Simulation summary

Within r²SCAN+U, Ca2ScWO6 [P21/c] is found to have a K0 of 164 GPa. Within DFT-r2SCAN, La8Rh2Ir3 [C2/m] is found to have a resistivity–mean free path product along the worst axis of 34.8 ×10⁻¹⁶ Ω m². Hf2TiAlC [P4/mmm] was studied in DFT-r2SCAN, where its plasma energy equals 3.10 eV, its root-mean-square Fermi velocity equals 3.17 ×10⁵ m/s, its λ × ρ0 equals 18.2 ×10⁻¹⁶ Ω m², its plasma frequency along the direction where it is lowest equals 3.05 eV, its largest principal plasma frequency equals 3.12 eV and its figure of merit ρλ along the optimal transport axis equals 17.3 ×10⁻¹⁶ Ω m². Ti2Pd2Sn [R-3m] was studied in DFT-r2SCAN, where its mean interband ε″ (800–2500 nm) equals 29.